DFT results

Ag2 Al1 Cu1 (P4/mmm) by SCAN+rVV10 -> heat of formation -0.1 eV/atom
L10 FeNi (P4/mmm), under uniaxial strain of +2.4% in the [001] direction, other dimensions fixed by GGA-PBEsol -> mean nearest-neighbour distance 2.473 Å, shortest Ni nearest-neighbour distance 2.473 Å, longest Ni–X distance (X = first-shell neighbor) 2.513 Å